DFT results

Calculations on wolframite-type manganese(II) molybdate with PBE+U (remark: of the electrons alone, at long wavelengths) yield an index of refraction (n) of 2.39 and a Δn of 0.252. Experimentally, MnMoO4 (C2/m) has a refractive index of 2.11 (mean index, strongly birefringent). Calculations on alpha-CsCl (Pm-3m) with BLYP (remark: of the electrons alone, at long wavelengths) yield an index of refraction (n) of 1.61 and a Δn of 0.000. In the lab, CsCl (Pm-3m) shows a refractive index of 1.606 (cubic, single crystal, at 10000 nm, 298 K).